## In₂ThBr₆ (C2/c)
HSE06 hybrid DFT results
calculated lowest direct bandgap: 3.60 eV

## Li7N2Cl (C2/c)
HSE06 hybrid DFT results
calculated lowest direct bandgap: 2.31 eV